When the transition state for gas-phase ligand exchange between RuH(O)F3 and BH3 to give RuH2(O)F2 and BH2F (on the singlet potential energy surface) is calculated with ωB97X-D3(BJ), the Ru···F separation in the bond undergoing cleavage is 1.86 Å, the Ru-F Mayer bond order (breaking bond) is 0.67, the B···H separation in the bond undergoing cleavage is 1.20 Å, the B-H Mayer bond order (breaking bond) is 0.97, the distance between the Ru and H atoms of the bond being made is 3.68 Å and the MBO of the forming Ru–H bond is 0.00. When the gas-phase silylation RuF5 + SiH2Cl2 → Ru(SiHCl2)F4 + HF is calculated with ωB97X-D3(BJ), the Ru–F bond distance (reacting bond, first reactant) is 1.83 Å, the Mayer bond order (MBO) of the reactive Ru–F bond in the first reactant is 0.89, the atomic charge of Ru in the first reactant from Hirshfeld population analysis is 1.02 e, the H–Si interatomic distance for the bond undergoing reaction in the second reactant is 1.47 Å and the Mayer's bond order for the reacting hydrogen-silicon bond in the second-listed reactant is 0.94.